SnMg14Sb in Amm2 / PBEsol / lattice constant a: 10.08 Å / lattice constant b: 6.797 Å / lattice constant c: 10.63 Å / density: 2.649 g/cm³ / mean distance to the nearest neighbour: 3.113 Å / shortest distance from Sn to its first shell of neighbours: 3.127 Å
AlIrRuTi in P4mm, biaxially strained by +1.2% in the (110) plane / r2SCAN / theoretical band gap: 0.00 eV
Ge3Si in P63mc / PBEsol (remark: without LO-TO splitting) / highest zone-center phonon frequency: 394 cm⁻¹
AuO2 in Fmmm / r²SCAN+rVV10 / lattice constant a: 3.030 Å / lattice constant b: 6.518 Å / lattice constant c: 9.495 Å / density: 8.110 g/cm³ / mean distance to the nearest neighbour: 1.958 Å / shortest distance from O to its first shell of neighbours: 1.958 Å
wolframite-type WNiO4, (001)-plane biaxial strain: +1.5%, cell clamped out of plane / PW91 / net magnetic moment: 0.33 μB per atom
Zr2PbBaO6 in P4/mmm / GW (G₀W₀@PBE) / theoretical band gap: 4.29 eV
VZrC2 in P4/mmm, (001)-plane biaxial strain: +3%, cell clamped out of plane / PET-OMat-S (machine-learned potential) / energy relative to the unstrained cell: 33.59 meV/atom / mean in-plane stress, positive in tension: 14.86 GPa
Al2Mo3Nb3 in R32, biaxially strained by -1% in the (0001) plane / PBEsol / volume: 15.7 Å³ per atom